Calculations on gaseous Ir(C5Me5)(C2H4)2 (name: bis(ethylene)(pentamethylcyclopentadienyl)iridium) with binary-encounter-Bethe (BEB) theory on G0W0 levels//ωB97X-D3(BJ) (remark: not checked against measurements) yield a total cross section for ionization by electron impact at 50 eV of 46.1 Å², a total cross section for ionization by electron impact at 70 eV of 47.9 Å², a total cross section for ionization by electron impact at 100 eV of 46.0 Å², a total cross section for ionization by electron impact at 200 eV of 35.9 Å², a total cross section for ionization by electron impact at 500 eV of 20.8 Å² and a total cross section for ionization by electron impact at 1000 eV of 12.5 Å².